First-principles data

| formula | case | method | remark | log10 of the equilibrium site occupancy (fraction of sites) by the intact molecule at 250 °C, neglecting reactions |
|---|---|---|---|---|
| bare (110) face of molybdenum | GaCl3 adsorbed on a full inhibitor layer of butanethiol (bound by BuSH → C4H9S* + ½ H2; 5.9 per nm²), less one molecule per cell,, 1.54 nm² cell, gas at 10 Pa | transition-state theory on r²SCAN+rVV10 | not checked against measurements; with estimated vibrations | -9.4 |